{"formula": "α-tellurium dioxide", "case": "manganese at the tellurium position", "xc": "r2SCAN meta-GGA", "net atomic charge of Mn from Bader analysis, defect charge state +3 [e]": 2.08, "net atomic charge of Mn from Bader analysis, defect charge state +2 [e]": 2.04, "net atomic charge of Mn from Bader analysis, defect charge state 0 [e]": 1.92, "net atomic charge of Mn from Bader analysis, defect charge state -1 [e]": 1.77, "net atomic charge of Mn from Bader analysis, defect charge state -2 [e]": 1.54}
{"formula": "ZnSe (zinc selenide)", "case": "manganese at the zinc position", "xc": "r2SCAN meta-GGA", "net atomic charge of Mn from Bader analysis, defect charge state 0 [e]": 1.13}